HSE06 on r2SCAN geometries gives an O atom (bonded to 2 In and 1 Ga; to 3 In and 1 Ga without the defect; 3.57 Å from the defect) at an O vacancy (charge +2; the missing O was bonded to 2 In and 1 Ga; nearest metals Ga at 2.0 Å, In at 2.3 Å, In at 2.6 Å, Ga at 2.9 Å and Ga at 3.7 Å) in indium gallium oxide (amorphous, 2 In per 1 Ga) (remark: such values missed their lab check; a learned potential made the glass) a nuclear quadrupole coupling constant C_Q of ¹⁷O of 4.62 MHz.

HSE06 on r2SCAN geometries predicts that an O atom (bonded to 5 Zn at 1.96 to 2.21 Å) in indium zinc oxide (amorphous, 1 In per 3 Zn) (melt-quench model no. 5, without defects) (remark: such values missed their lab check; a learned potential made the glass) has a nuclear quadrupole coupling constant C_Q of ¹⁷O of 2.12 MHz.

HSE06 on r2SCAN geometries gives an O atom (bonded to 2 In and 2 Zn; 3.84 Å from the defect) at an O vacancy holding one H (charge +1; as H on metal; the missing O was bonded to 2 In and 2 Zn; nearest metals Zn at 1.9 Å, In at 2.1 Å, In at 2.2 Å, Zn at 2.7 Å and Zn at 3.4 Å) in indium zinc oxide (amorphous, 1 In per 2 Zn) (remark: such values missed their lab check; a learned potential made the glass; includes a lasting rearrangement of the glass) a nuclear quadrupole coupling constant C_Q of ¹⁷O of 1.64 MHz.

DFT (r2SCAN) gives an O atom (bonded to 2 In and 1 Zn at 1.93 to 2.16 Å) in indium zinc oxide (amorphous, 5 In per 1 Zn) (melt-quench model no. 5, without defects) (remark: such values missed their lab check; a learned potential made the glass) a nuclear quadrupole coupling constant C_Q of ¹⁷O of -3.98 MHz and a ηQ of 0.32.

HSE06 on r2SCAN geometries predicts that an O atom (bonded to 1 In and 2 Ga at 1.84 to 2.15 Å) in indium gallium oxide (amorphous, 1 In per 5 Ga) (melt-quench model no. 3, without defects) (remark: such values missed their lab check; a learned potential made the glass) has a nuclear quadrupole coupling constant C_Q of ¹⁷O of 5.58 MHz.

DFT (r2SCAN) predicts that an O atom (bonded to 2 In and 2 Zn at 1.95 to 2.34 Å) in indium zinc oxide (amorphous, 1 In per 1 Zn) (melt-quench model no. 5, without defects) (remark: such values missed their lab check; a learned potential made the glass) has a nuclear quadrupole coupling constant C_Q of ¹⁷O of -3.47 MHz and a ηQ of 0.86.

HSE06 on r2SCAN geometries predicts that an O atom (bonded to 2 In and 1 Ga; 3.04 Å from the defect) at an O vacancy (charge 0; the missing O was bonded to 3 In and 1 Ga; nearest metals In at 1.6 Å, In at 2.0 Å, Ga at 2.4 Å, In at 2.4 Å and In at 3.7 Å) in indium gallium oxide (amorphous, 1 In per 1 Ga) (remark: such values missed their lab check; a learned potential made the glass) has a nuclear quadrupole coupling constant C_Q of ¹⁷O of 5.43 MHz.

HSE06 on r2SCAN geometries predicts that an O atom (bonded to 1 In and 3 Zn; 3.45 Å from the defect) at an O vacancy holding one H (charge -1; as H on metal; the missing O was bonded to 1 In and 2 Zn; nearest metals Zn at 1.6 Å, Zn at 1.8 Å, In at 1.8 Å, Zn at 2.8 Å and In at 2.9 Å) in amorphous oxide with a metal composition of In:Ga:Zn = 1:1:4 (remark: such values missed their lab check; a learned potential made the glass; metals trap two of the electrons, and in HSE06 such forms are almost never as stable as charge +1; the sign means little, as η is near 1) has a nuclear quadrupole coupling constant C_Q of ¹⁷O of -2.66 MHz.

LAK on r2SCAN geometries predicts that an O atom (bonded to 2 In, 1 Ga and 1 Zn; 2.60 Å from the defect) at an O vacancy with one H 2.3 Å away (charge -1; as H on metal; the missing O was bonded to 2 In and 1 Zn; the metals nearest to the vacant site are In at 1.6 Å, In at 1.8 Å, Zn at 2.3 Å, Zn at 2.8 Å and Zn at 3.3 Å) in amorphous oxide with a metal composition of In:Ga:Zn = 2:1:2 (remark: such values missed their lab check; a learned potential made the glass; metals trap two of the electrons, and in HSE06 such forms are almost never as stable as charge +1) has a nuclear quadrupole coupling constant C_Q of ¹⁷O of -2.82 MHz.

DFT (r2SCAN) gives an O atom (bonded to 1 In and 2 Ga; 3.77 Å from the defect) at interstitial H (charge -1; as a hydroxyl; nearest metals Ga at 2.3 Å, Ga at 2.4 Å, In at 2.7 Å, In at 2.8 Å and In at 3.0 Å) in amorphous oxide with a metal composition of In:Ga:Zn = 2:3:1 (remark: such values missed their lab check; a learned potential made the glass; metals trap two of the electrons, and in HSE06 such forms are almost never as stable as charge +1; includes a lasting rearrangement of the glass) a nuclear quadrupole coupling constant C_Q of ¹⁷O of 4.21 MHz and a ηQ of 0.86.

HSE06 on r2SCAN geometries predicts that an O atom (bonded to 4 In; 3.52 Å from the defect) at interstitial H (charge -1; as a hydroxyl; nearest metals In at 2.5 Å, In at 2.6 Å, In at 2.8 Å, In at 2.9 Å and In at 3.0 Å) in In₂O₃ in the amorphous state (remark: such values missed their lab check; a learned potential made the glass; it may ionize in a larger cell; metals trap two of the electrons, and in HSE06 such forms are almost never as stable as charge +1; includes a lasting rearrangement of the glass) has a nuclear quadrupole coupling constant C_Q of ¹⁷O of -2.54 MHz.

LAK on r2SCAN geometries gives an O atom (bonded to 4 Zn; 2.83 Å from the defect) at an O vacancy (charge +2; the missing O was bonded to 4 Zn; nearest metals Zn at 2.1 Å, Zn at 2.4 Å, Zn at 2.5 Å, Zn at 2.5 Å and Zn at 3.0 Å) in gallium zinc oxide (amorphous, 1 Ga per 5 Zn) (remark: such values missed their lab check; a learned potential made the glass) a nuclear quadrupole coupling constant C_Q of ¹⁷O of 1.58 MHz.